Simulation summary

With HISS, we obtain for oxygen vacancy in amorphous In–Ga–O (In:Ga = 1:2) (180-atom sample no. 2) (remark: a learned potential made the glass; not checked against measurements; corrected for the glass's own relaxation) an E_m (long-range, from the deepest site), q = +2 of 1.81 eV.
Calculations on oxygen vacancy in amorphous Ga–Zn–O (Ga:Zn = 1:5) (150-atom sample no. 7) with HSE06 (relaxed in HSE06) (remark: a learned potential made the glass; not checked against measurements; corrected for the glass's own relaxation) yield an E_m (long-range, from the deepest site), q = +2 of 1.43 eV.